Computed values

We ran r²SCAN on H migration by the interstitial mechanism in cubic BAs (F-43m) (path: the lowest for long-range travel, charge +1) (remark: not checked against measurements) and found that its diffusion barrier at -1.5% volume change under isotropic (hydrostatic) strain is 0.717 eV, its diffusion barrier at +1.5% volume change under isotropic (hydrostatic) strain is 0.813 eV, its diffusion barrier with -2% equibiaxial strain applied in the (001) plane (most favourable orientation) is 0.659 eV, its diffusion barrier with +2% equibiaxial strain applied in the (001) plane (most favourable orientation) is 0.861 eV, its diffusion barrier for the most favourable orientation under uniaxial [110] loading, strain -1% is 0.749 eV and its diffusion barrier for the most favourable orientation under uniaxial [110] loading, strain +1% is 0.811 eV. When the gas-phase reaction GeCl3(Me-amd) → GeCl2(Me-amd) + Cl (Me-amd: N,N'-dimethylacetamidinato) is calculated with ωB97M(2)//PBE0-D3(BJ), the enthalpy of bond dissociation at 298 K is 372.9 kJ mol⁻¹. When the isolated neutral B–Bi diatomic system (lowest state found, head-on (180° c.m. scattering), c.m. energies) is calculated with scalar-relativistic Hartree-Fock (remark: not checked against measurements; lacks spin-orbit coupling, which matters here), the r_min at 1 eV is 1.812 angstrom, the r_min at 3 eV is 1.678 angstrom, the r_min at 10 eV is 1.439 angstrom, the r_min at 30 eV is 1.176 angstrom and the r_min at 100 eV is 0.888 angstrom. When NbF₅* → NbF₄* + F* on the Si-terminated NbSi₂(101̄2) surface is calculated with harmonic transition-state theory on optB88-vdW//rev-vdW-DF2 (remark: the same calculation in rev-vdW-DF2 missed its lab check on barriers), the lg(k_fwd/s⁻¹) at 200 °C is 12.5, the lg(k_fwd/s⁻¹) at 300 °C is 12.5, the lg(k_fwd/s⁻¹) at 400 °C is 12.6, the common logarithm of the rate constant of the back reaction in s⁻¹ per site, at 300 °C and unit coverages is 5.7 and the log10 of the fraction of gas-phase collisions with the surface that lead to reaction at 300 °C is 0.0. We ran harmonic transition-state theory on RPBE//rev-vdW-DF2 on surface decomposition of CH₂NH₂* to CHNH₂* + H* on the Al termination of θ-CuAl₂(001) and found that its lg(k_fwd/s⁻¹) at 200 °C is -2.5, its lg(k_fwd/s⁻¹) at 300 °C is 0.2, its lg(k_fwd/s⁻¹) at 400 °C is 2.1 and its common logarithm of the rate constant of the back reaction in s⁻¹ per site, at 300 °C and unit coverages is -0.4. When the etch step *TiCl2 + *O + HF(g) + HF(g) → *TiCl2-F + *O-H + HF(g) (HF splitting its H-F bond over TiCl2 and O, with a second HF as the proton's relay) on chlorinated (110) face of rutile-phase TiO₂ carrying 2.6 terminally bound and 2.6 bridge-bonded chlorine atoms per nm² (site with one Ti having initial d(Ti–O) = 1.83, 1.84, 1.96, 2.01 Å and d(Ti–Cl) = 2.47, 2.50 Å, cell area 1.15 nm²) is calculated with rev-vdW-DF2//r2SCAN+rVV10 (remark: not checked against measurements; a barrierless path may exist; a higher saddle may lie on the way; includes the strain of a crowded layer; other bonds change too; sensitive to the slab's thickness; the barrier may be largely the molecule's release from another site; the product isn't quite the equation's; the saddle covers only a later part of the step; the saddle covers only part of the step), the activation energy of the reverse reaction, measured from the adsorbed products is 1.24 eV. When V_N in alpha-GaN (charge +2, spin 1/2, about C3v symmetry, nucleus: Ga with 3 N at 1.88 Å, 3.58 Å from the atom with the most spin) is calculated with PBEsol on HSE06 geometries (remark: this charge is never the stable one; rough, as it's sensitive to the k-mesh; the isotropic part lacks core polarization), the A_iso(⁶⁹Ga) is 12.0 MHz and the anisotropic part (A∥ − a_iso)/2 of the ⁶⁹Ga hyperfine interaction is 18.0 MHz. When the reaction N-H* + SiHCl3 → N-SiHCl2* + HCl on a-Si₂N₂O surface with 1.7 NH₂ nm⁻², 3.4 OH nm⁻² and 3.4 NH nm⁻² (supercell area of 1.18 nm²) is calculated with rev-vdW-DF2//r2SCAN+rVV10 (remark: r2SCAN+rVV10 missed its lab check on barriers; its edge-sharing tetrahedra may be unusually reactive; one patch of a glass that a learned potential made; the slab has a lower form), the ETS − E(separated reactants) is 0.04 eV. When dicarbonyl(methylcyclopentadienyl)(nitrosyl)molybdenum adsorbed on clean Mo(110) (1.12 nm² periodic slab, gas held at 10 Pa) is calculated with transition-state theory on optB88-vdW//r2SCAN+rVV10 (remark: not checked against measurements; the adsorbed molecule has a nearly broken bond), the log10 of the equilibrium fractional coverage by the intact molecule at 250 °C, ignoring reactions is 0.0. We ran HSE06 on Cr on Si's site in diamond cubic Si (Fd-3m) (charge -1, spin 3/2, about C3v symmetry, nucleus: Si with 4 Si at 2.34 to 2.36 Å, 5.86 Å from the atom with the most spin, mean of 3 alike) (remark: the isotropic part lacks core polarization) and found that its weakest principal silicon-29 hyperfine coupling is -2.74 MHz, its ²⁹Si principal hyperfine coupling constant (intermediate in magnitude) is -2.79 MHz and its ²⁹Si principal hyperfine coupling constant of largest magnitude is -3.53 MHz. When the gas-phase dissociation EtSH → CH3CH2S + H (parent molecule: ethanethiol) is calculated with r2SCAN-D4//ωB97X-D3(BJ) (remark: not checked against measurements), the 0 K bond dissociation energy is 3.56 eV. When an H atom (neighbours Zn at 1.71 Å (which has 3 O), Zn at 1.85 Å (4 O); nearest O at 2.50 and 2.57 Å) with the most spin in its sphere at interstitial H (charge 0; as H on metal; nearest metals Zn at 1.7 Å, Zn at 1.9 Å, In at 2.7 Å, Ga at 2.9 Å and Ga at 3.1 Å) in amorphous InGaZnO4 (cooled at 270 K/ps) is calculated with r²SCAN (remark: a learned potential made the glass; the structure isn't a minimum in HSE06; this form is never the stable one in HSE06), the spin-up minus spin-down s-electron count in the atomic PAW sphere is 0.164 electrons. We ran HISS on interstitial H in amorphous In-Ga-Zn oxide (In:Ga:Zn = 2:2:1) (168-atom sample no. 7, Fermi level at the conduction band minimum, against ½H2) (remark: a learned potential made the glass; the activation energy is too high, to judge by measurements) and found that its E_f + Em (lowest formation energy, long-range migration barrier), q = +1 is 0.74 eV. When one H2 molecule in amorphous Ga2O3 (at one cell's bottleneck, in a ring of 5 Ga and 5 O atoms, centred 1.83 Å from the nearest atom of the undisturbed glass, closest contact H to O 1.72 Å) is calculated with r2SCAN on r2SCAN+rVV10 geometries (remark: not checked against measurements; a learned potential made the glass; bonds of the glass change; for the intact gas, which may also react with the glass), the permeation barrier (highest point on the lowest-barrier path through the glass, relative to the free gas) is 1.75 eV and the energy barrier for diffusion along the easiest path through the glass (highest point minus lowest-energy site) is 1.38 eV. We ran HSE06 on polar orthorhombic (Pca21) ZrO2 with Ba on 3.12% of the cation sites and Ta on 6.25% of the cation sites (stress-free, one quasi-random Zr29Ta2BaO64 cell) (remark: not checked against measurements) and found that its mean optical dielectric constant is 4.70. We ran harmonic transition-state theory on r2SCAN+rVV10//rev-vdW-DF2 on the surface reaction HCl(ads) → Cl(ads) + H(ads) on Al-terminated RuAl(100) (remark: the same calculation in rev-vdW-DF2 missed its lab check on barriers; no saddle was found on the path) and found that its lg(k_fwd/s⁻¹) at 200 °C is 11.8, its lg(k_fwd/s⁻¹) at 300 °C is 12.2, its lg(k_fwd/s⁻¹) at 400 °C is 12.5, its common logarithm of the rate constant of the back reaction in s⁻¹ per site, at 300 °C and unit coverages is -2.2 and its log10 of the fraction of gas-phase collisions with the surface that lead to reaction at 300 °C is -0.1. We ran PBEsol ΔSCF on r2SCAN+rVV10 geometries on a Cl atom (in C3H7Cl2Si; bonded to Si; accepting an H bond from O; one of 2 alike) of the adsorbed product of the step O-H* + Si(nPr)Cl3 → O-Si(nPr)Cl2* + HCl on α-cristobalite SiO2(101) with 4.9 single silanols per nm² (coverage 0.61 per nm²) (remark: not checked against measurements; the product may have lower forms) and found that its core-level Cl 2p3/2 binding-energy shift (relative to Cl bonded to Si in gaseous Si(nPr)Cl3) is -0.40 eV. When the gas-phase dissociative electron attachment e⁻ + GeMe3(SiH3) → GeMe3 + SiH3⁻ is calculated with PBE0-D3(BJ)//ωB97X-D3(BJ) (remark: not checked against measurements), the thermochemical threshold at 0 K is 1.77 eV. When the reaction MoO2(NH)Br* + H* → MoO2(NH)* + HBr* on Mo/N-terminated β-Mo2N(001) is calculated with RPBE//rev-vdW-DF2 (remark: this method puts whole depositions too far uphill; the program warned about an electronic state), the reaction energy with each species adsorbed separately is 1.89 eV. When the reaction Hf(OtBu)4 → C16H35HfO4* + H* (by C-H scission; Hf(OtBu)4 = tetrakis(tert-butoxo)hafnium) at a full inhibitor layer of pyridine (bound by pyridine → C5H4N* + ½ H2; 4.7 per nm²), less one molecule per cell, on bare W(110) (1.48 nm² cell, gas at 10 Pa) is calculated with transition-state theory on optB88-vdW//r2SCAN+rVV10 (remark: not checked against measurements; the inhibitors move aside, over an unknown barrier; with estimated vibrations), the Arrhenius activation energy of the reaction from the adsorbed state at 250 °C is 1.25 eV, the log10 of the surface reaction rate constant relative to the adsorbed state, k in s⁻¹, T = 250 °C is -2.3, the log10 of the rate constant of the reverse reaction in s⁻¹ at 250 °C is 10.8 and the log10 of the reactive uptake coefficient at 250 °C is -11.1. We ran r2SCAN-D4//ωB97X-D3(BJ) on the gas-phase dissociative electron attachment e⁻ + Ni(EtCp)(OH) → Ni(OH) + EtCp⁻ (remark: not checked against measurements) and found that its thermochemical threshold at 0 K is 2.06 eV. When the gas-phase dissociation AlMe2Br → AlMe2 + Br is calculated with r2SCAN-D4//ωB97X-D3(BJ) (remark: not checked against measurements), the 0 K bond dissociation energy is 4.53 eV. We ran r2SCAN+rVV10 on polar orthorhombic (Pca21) Hf0.5Zr0.5O2 with Mg on 6.25% of the cation sites and compensating vacancies on 3.12% of the O sites ((001) film at 0% biaxial strain, one quasi-random Hf15Zr15Mg2O62 cell) (remark: not checked against measurements) and found that its lattice constant a is 5.220 angstrom, its b-axis lattice parameter is 5.045 angstrom and its unit-cell dimension along the c axis is 5.078 angstrom. When an ordered monolayer of the phosphonic acid C4H11O3P (R-PO(OH)2 → RPO3H* + ½ H2, R = butyl) on clean Co(0001) (packing density 3.81 molecules/nm², 1 per supercell) is calculated with r2SCAN+rVV10 on rev-vdW-DF2 geometries (remark: not checked against measurements), the SAM formation energy per molecule vs the unfunctionalized surface and gas-phase precursor (negative if exothermic) is -2.13 eV and the φ (uncoated substrate) is 5.11 eV.